Simulation summary

| Crystal | Space group | Method | Result |
|---|---|---|---|
| Al2Zn2Au4Ba3 | P-3m1 | r2SCAN meta-GGA | maximum ρλ over the transport axes 41.2 ×10⁻¹⁶ Ω m² |
| ZnCu4S4 | I-42m | r2SCAN meta-GGA | maximum ρλ over the transport axes 14.3 ×10⁻¹⁶ Ω m² |
| CuFe3Zr3Ge2 | P-62m | r2SCAN meta-GGA | maximum ρλ over the transport axes 37.1 ×10⁻¹⁶ Ω m²; degree of transport spin polarisation 47 % |
| Ga6Nd | P4/nbm | r2SCAN meta-GGA | maximum ρλ over the transport axes 54.2 ×10⁻¹⁶ Ω m² |
| Mn3LuBa4O12 | R-3m | r2SCAN+U | maximum ρλ over the transport axes 206 ×10⁻¹⁶ Ω m²; degree of transport spin polarisation 97 % |
| MnPd3Au2 | Cmmm | r2SCAN meta-GGA | maximum ρλ over the transport axes 14.5 ×10⁻¹⁶ Ω m²; degree of transport spin polarisation 28 % |
| Bi2Au2Sr3 | C2/m | r2SCAN+rVV10 | maximum ρλ over the transport axes 87.0 ×10⁻¹⁶ Ω m² |
| Pd2Te | Pnma | r2SCAN meta-GGA | maximum ρλ over the transport axes 24.9 ×10⁻¹⁶ Ω m² |
| MnTi2B2 | P4/mbm | r2SCAN meta-GGA | maximum ρλ over the transport axes 33.1 ×10⁻¹⁶ Ω m² |
| Rh2Ni2Zr2HfAs4 | Pm | r2SCAN meta-GGA | maximum ρλ over the transport axes 50.4 ×10⁻¹⁶ Ω m² |
| SnZn2La2 | Cmmm | r2SCAN meta-GGA | maximum ρλ over the transport axes 20.6 ×10⁻¹⁶ Ω m² |
| Tl7Na2 | P-31m | r2SCAN meta-GGA | maximum ρλ over the transport axes 20.1 ×10⁻¹⁶ Ω m² |